Simulation summary

## S$_2$Zr (R-3m), nanosheet, 4 ML
r²SCAN+D3(BJ) results
CBM depth below vacuum: 5.5 eV

## Ag$_3$Ba$_2$In$_3$SrY$_3$ (Imm2)
r2SCAN results
density of states N(E) averaged over approximately E$_F$ ± 0.4 eV: 0.634 states/eV per atom